a-InGaZnO₄ (cooling rate 270 K/ps), O atom (bonded to 1 In, 1 Ga and 2 Zn at 1.90 to 2.15 Å), undefected host, quenched structure no. 6
functional: r²SCAN with semicore states
remark: such values missed their lab check; a learned potential made the glass
nuclear quadrupole coupling constant C_Q of ¹⁷O: 4.17 MHz

a-InGaZnO (In:Ga:Zn = 3:1:2), O atom (bonded to 3 In at 2.09 to 2.15 Å), undefected host, quenched structure no. 6
functional: LAK on r²SCAN geometries
remark: such values missed their lab check; a learned potential made the glass
nuclear quadrupole coupling constant C_Q of ¹⁷O: 4.95 MHz

a-InGaZnO (In:Ga:Zn = 1:3:2), O atom (bonded to 2 Ga and 2 Zn; 3.79 Å from the defect) at an O vacancy holding two H (charge +2; as one H on metal and a hydroxyl; the missing O was bonded to 2 In, 1 Ga and 1 Zn; nearest metals Ga at 1.7 Å, In at 2.2 Å, Zn at 2.6 Å, In at 2.7 Å and Ga at 3.7 Å)
functional: HSE06 on r²SCAN geometries
remark: such values missed their lab check; a learned potential made the glass
nuclear quadrupole coupling constant C_Q of ¹⁷O: 2.89 MHz

a-InGaZnO (In:Ga:Zn = 1:3:6), O atom (bonded to 2 In, 1 Ga and 1 Zn at 1.95 to 2.24 Å), undefected host, quenched structure no. 4
functional: LAK on r²SCAN geometries
remark: such values missed their lab check; a learned potential made the glass
nuclear quadrupole coupling constant C_Q of ¹⁷O: 2.22 MHz

a-InGaZnO (In:Ga:Zn = 2:1:1), O atom (bonded to 2 In and 1 Ga; 3.15 Å from the defect) at interstitial H (charge +1; as a hydroxyl; nearest metals Ga at 2.4 Å, In at 2.5 Å, Zn at 2.6 Å, In at 2.6 Å and Zn at 3.0 Å)
functional: HSE06 on r²SCAN geometries
remark: such values missed their lab check; a learned potential made the glass
nuclear quadrupole coupling constant C_Q of ¹⁷O: 5.00 MHz

amorphous In-Ga-Zn oxide (In:Ga:Zn = 5:1:6), O atom (bonded to 1 In and 2 Zn; 2.78 Å from the defect) at an O vacancy holding one H (charge -1; as H on metal; the missing O was bonded to 2 In and 2 Zn; nearest metals Zn at 1.9 Å, In at 2.1 Å, In at 2.1 Å, Zn at 2.5 Å and In at 3.2 Å)
functional: r2SCAN
remark: such values missed their lab check; a learned potential made the glass; it may ionize in a larger cell; metals trap two of the electrons, and in HSE06 such forms are almost never as stable as charge +1
nuclear quadrupole coupling constant C_Q of ¹⁷O: 3.51 MHz
EFG tensor asymmetry: 0.67

amorphous In-Ga oxide (In:Ga = 3:1), O atom (bonded to 4 In at 2.14 to 2.19 Å), defect-free, quenched sample 3
functional: r2SCAN
remark: such values missed their lab check; a learned potential made the glass
nuclear quadrupole coupling constant C_Q of ¹⁷O: -1.32 MHz
EFG tensor asymmetry: 0.31

a-InGaZnO (In:Ga:Zn = 1:1:4), O atom (bonded to 1 In and 3 Zn at 1.97 to 2.15 Å), undefected host, quenched structure no. 2
functional: HSE06 on r²SCAN geometries
remark: such values missed their lab check; a learned potential made the glass
nuclear quadrupole coupling constant C_Q of ¹⁷O: 2.27 MHz

amorphous In-Ga-Zn oxide (In:Ga:Zn = 2:3:1), O atom (bonded to 2 In and 1 Ga; 2.12 Å from the defect) at an O vacancy (charge +2; the missing O was bonded to 1 In and 2 Ga; nearest metals In at 2.2 Å, Ga at 2.2 Å, Ga at 2.3 Å, In at 3.4 Å and Zn at 3.4 Å)
functional: LAK on r²SCAN geometries
remark: such values missed their lab check; a learned potential made the glass
nuclear quadrupole coupling constant C_Q of ¹⁷O: 5.32 MHz

a-InGaZnO (In:Ga:Zn = 3:1:1), O atom (bonded to 3 In and 1 Zn; 2.79 Å from the defect) at an O vacancy (charge +2; the missing O was bonded to 4 In; nearest metals In at 2.3 Å, In at 2.4 Å, In at 2.5 Å, In at 2.6 Å and In at 3.6 Å)
functional: HSE06 on r²SCAN geometries
remark: such values missed their lab check; a learned potential made the glass; the sign means little, as η is near 1
nuclear quadrupole coupling constant C_Q of ¹⁷O: -2.67 MHz

amorphous In-Zn-O with In:Zn = 1:3, O atom (bonded to 1 In and 3 Zn; 3.82 Å from the defect) at an O vacancy (charge 0; the missing O was bonded to 1 In and 3 Zn; nearest metals Zn at 1.4 Å, Zn at 1.8 Å, In at 2.0 Å, Zn at 2.5 Å and Zn at 3.1 Å)
functional: HSE06 on r²SCAN geometries
remark: such values missed their lab check; a learned potential made the glass; the structure isn't a minimum in HSE06
nuclear quadrupole coupling constant C_Q of ¹⁷O: 5.62 MHz

amorphous Ga-Zn-O with Ga:Zn = 5:1, O atom (bonded to 3 Ga; 2.98 Å from the defect) at an O vacancy holding one H (charge -1; as H on metal; the missing O was bonded to 3 Ga; nearest metals Ga at 1.6 Å, Ga at 1.8 Å, Ga at 2.1 Å, Ga at 3.4 Å and Ga at 3.4 Å)
functional: LAK on r²SCAN geometries
remark: such values missed their lab check; a learned potential made the glass; metals trap two of the electrons, and in HSE06 such forms are almost never as stable as charge +1
nuclear quadrupole coupling constant C_Q of ¹⁷O: 5.84 MHz

amorphous In-Ga-O with In:Ga = 1:1, O atom (bonded to 2 In and 1 Ga; 3.68 Å from the defect) at interstitial H (charge +1; as a hydroxyl; nearest metals Ga at 2.4 Å, In at 2.7 Å, Ga at 2.8 Å, In at 2.9 Å and In at 3.1 Å)
functional: r2SCAN
remark: such values missed their lab check; a learned potential made the glass; includes a lasting rearrangement of the glass
nuclear quadrupole coupling constant C_Q of ¹⁷O: 6.02 MHz
EFG tensor asymmetry: 0.20